| formula | case | functional | remark | reaction threshold energy from thermochemistry at 0 K [eV] |
|---|---|---|---|---|
| the gas-phase dissociative ionization e⁻ + NbPhF4 → NbPhF3 + F⁺ + 2 e⁻ | - | B2GP-PLYP-D3(BJ)//ωB97X-D3(BJ) | not checked against measurements | 22.79 |
| gas-phase dissociative electron attachment e⁻ + NiCl2(OMe2) → NiCl2⁻ + Me2O | - | CCSD(T)//ωB97X-D3(BJ) | not checked against measurements | -2.05 |
| gas-phase dissociative ionization e⁻ + Zr(NMe2)3(SMe) → Zr(NMe2)2(SMe)⁺ + NMe2 + 2 e⁻ | - | ωB97M-V//ωB97X-D3(BJ) | not checked against measurements | 9.40 |
| the gas-phase dissociative ionization e⁻ + Rh(iPr-amd)(C2H4) → Rh(C2H4) + iPr-amd⁺ (rearranged) + 2 e⁻ | iPr-amd: N,N'-diisopropylacetamidinato | r2SCAN-D4//ωB97X-D3(BJ) | not checked against measurements | 8.93 |
| gas-phase dissociative ionization e⁻ + YPhCl2 → YPhCl + Cl⁺ + 2 e⁻ | - | ωB97M-V//ωB97X-D3(BJ) | not checked against measurements | 18.39 |
| gas-phase ion-pair formation e⁻ + ZrF(NMe2)2 → ZrF(NMe2)⁻ + NMe2⁺ (rearranged) + e⁻ | - | ωB97M-V//ωB97X-D3(BJ) | not checked against measurements | 9.05 |
| loss of neutral tert-butyl on electron-impact ionization of isolated Nb(tBu)Cl4, giving NbCl4⁺ and 2 outgoing electrons | - | r2SCAN-D4//ωB97X-D3(BJ) | not checked against measurements | 8.70 |
| gas-phase dissociative electron attachment e⁻ + SeCl(OtBu) → Se(OtBu)⁻ + Cl | - | r2SCAN-D4//ωB97X-D3(BJ) | not checked against measurements | 0.97 |